{"compound": "barium metatantalate", "space_group": "Pbam", "system": "(1 1 0) slab", "method": "DFT (r2SCAN)", "surface formation energy [J/m^2]": 1.03}
{"compound": "calcium ferrate(VI)", "space_group": "I41/a", "system": "(1 0 1) slab", "method": "DFT (r2SCAN)", "surface formation energy [J/m^2]": 0.93}
{"compound": "Hf2Te3", "space_group": "R-3", "system": "(0001) slab", "method": "DFT (r2SCAN)", "surface formation energy [J/m^2]": 0.59}
{"compound": "AsSbSe3", "space_group": "Pnma", "system": "(1 0 3) slab", "method": "r2SCAN+rVV10", "surface formation energy [J/m^2]": 0.24}